{"formula": "TeSO", "sg": "P-1", "xc": "r2SCAN+rVV10", "crystal density [g/cm3]": 4.30, "E_compound − E_competing phases [meV per atom]": 97, "cohesive energy (E_coh) [eV/atom]": 3.32}
{"formula": "monoclinic Ga3CrTe6", "sg": "C2/m, monoclinic", "xc": "r2SCAN+rVV10", "crystal density [g/cm3]": 5.67, "E_compound − E_competing phases [meV per atom]": 15, "cohesive energy (E_coh) [eV/atom]": 3.17}
{"formula": "monoclinic AgTiNbO5", "sg": "Cm, monoclinic", "xc": "DFT-r2SCAN", "crystal density [g/cm3]": 5.39, "E_compound − E_competing phases [meV per atom]": 40, "cohesive energy (E_coh) [eV/atom]": 6.04}
{"formula": "Tm8Te", "sg": "P-62m", "xc": "DFT-r2SCAN", "crystal density [g/cm3]": 9.25, "Fermi-level density of states [per eV per atom]": 0.88}
{"formula": "FeGa2Te5", "sg": "P21/c", "xc": "r2SCAN+rVV10", "crystal density [g/cm3]": 5.78, "E_compound − E_competing phases [meV per atom]": 47, "cohesive energy (E_coh) [eV/atom]": 3.17, "Fermi-level density of states [per eV per atom]": 0.16}
{"formula": "Pt3HgCd2", "sg": "P4/nmm", "xc": "DFT-r2SCAN", "crystal density [g/cm3]": 15.99, "E_compound − E_competing phases [meV per atom]": 74, "cohesive energy (E_coh) [eV/atom]": 3.51, "Fermi-level density of states [per eV per atom]": 0.36}
{"formula": "orthorhombic YAg2ScO4", "sg": "Pbcn, orthorhombic", "xc": "DFT-r2SCAN", "crystal density [g/cm3]": 5.70, "E_compound − E_competing phases [meV per atom]": 15, "cohesive energy (E_coh) [eV/atom]": 5.63}
{"formula": "InNbF8", "sg": "C2/c", "xc": "r2SCAN+rVV10", "crystal density [g/cm3]": 4.26, "E_compound − E_competing phases [meV per atom]": 38, "cohesive energy (E_coh) [eV/atom]": 4.77}
{"formula": "CuTiTaO5", "sg": "C2/m", "xc": "DFT-r2SCAN", "crystal density [g/cm3]": 5.39, "E_compound − E_competing phases [meV per atom]": 41, "cohesive energy (E_coh) [eV/atom]": 6.50}
{"formula": "triclinic Mg4MnV3(PO4)4(OH)F3", "sg": "P1, triclinic", "xc": "r2SCAN+U", "crystal density [g/cm3]": 3.12, "E_compound − E_competing phases [meV per atom]": 60}
{"formula": "orthorhombic Ru2P2Se", "sg": "Pmn2_1, orthorhombic", "xc": "r2SCAN+rVV10", "crystal density [g/cm3]": 7.47, "cohesive energy (E_coh) [eV/atom]": 5.19, "Fermi-level density of states [per eV per atom]": 0.256}
{"formula": "Fe21Ga7O40", "sg": "P-1", "xc": "r2SCAN+U", "crystal density [g/cm3]": 5.12, "E_compound − E_competing phases [meV per atom]": 32}
{"formula": "FeRu", "sg": "P-6m2", "xc": "DFT-r2SCAN", "crystal density [g/cm3]": 10.11, "cohesive energy (E_coh) [eV/atom]": 5.34, "Fermi-level density of states [per eV per atom]": 0.745}
{"formula": "orthorhombic Sr3Al5P", "sg": "Imm2, orthorhombic", "xc": "DFT-r2SCAN", "crystal density [g/cm3]": 3.14, "E_compound − E_competing phases [meV per atom]": 121, "cohesive energy (E_coh) [eV/atom]": 3.39, "Fermi-level density of states [per eV per atom]": 0.22}
{"formula": "monoclinic Bi2Pd4Se7", "sg": "C2/m, monoclinic", "case": "nonmagnetic calculation", "xc": "r2SCAN+rVV10", "crystal density [g/cm3]": 6.85, "cohesive energy (E_coh) [eV/atom]": 3.47, "Fermi-level density of states [per eV per atom]": 0.045}
{"formula": "orthorhombic copper germanate", "xc": "r2SCAN+U", "crystal density [g/cm3]": 5.07, "measured": "density = 5.11 g/cm³"}
{"formula": "tetragonal SrW5Si", "sg": "I4/mmm, tetragonal", "xc": "DFT-r2SCAN", "crystal density [g/cm3]": 12.89, "cohesive energy (E_coh) [eV/atom]": 6.57, "Fermi-level density of states [per eV per atom]": 0.504}
{"formula": "cubic thallium hexachlorostannate", "sg": "Fm-3m, cubic", "xc": "DFT-r2SCAN", "crystal density [g/cm3]": 4.88, "E_compound − E_competing phases [meV per atom]": -63, "cohesive energy (E_coh) [eV/atom]": 2.94}
{"formula": "tetragonal TbInZrS5", "sg": "P4/nmm, tetragonal", "xc": "r2SCAN+rVV10", "crystal density [g/cm3]": 3.91, "E_compound − E_competing phases [meV per atom]": 247, "Fermi-level density of states [per eV per atom]": 0.02}
{"formula": "monoclinic Co2Hf2NbN5", "sg": "C2/m, monoclinic", "xc": "DFT-r2SCAN", "crystal density [g/cm3]": 9.70, "E_compound − E_competing phases [meV per atom]": 98, "cohesive energy (E_coh) [eV/atom]": 6.32}
{"formula": "monoclinic Bi2MnSnS6", "sg": "P2_1/c, monoclinic", "xc": "r2SCAN+rVV10", "crystal density [g/cm3]": 5.88, "E_compound − E_competing phases [meV per atom]": 20, "cohesive energy (E_coh) [eV/atom]": 3.63}
{"formula": "cubic V4Mn3Ga", "sg": "Im-3m, cubic", "xc": "DFT-r2SCAN", "crystal density [g/cm3]": 6.57, "E_compound − E_competing phases [meV per atom]": 71, "cohesive energy (E_coh) [eV/atom]": 4.09, "Fermi-level density of states [per eV per atom]": 0.70}
{"formula": "In4C3H10SF12", "sg": "Cm", "xc": "DFT-r2SCAN", "crystal density [g/cm3]": 3.58, "cohesive energy (E_coh) [eV/atom]": 3.88}
{"formula": "Sr3BiMn2Ti2O12", "sg": "Cc", "xc": "DFT-r2SCAN", "crystal density [g/cm3]": 6.15, "E_compound − E_competing phases [meV per atom]": 21, "cohesive energy (E_coh) [eV/atom]": 5.67, "Fermi-level density of states [per eV per atom]": 0.04}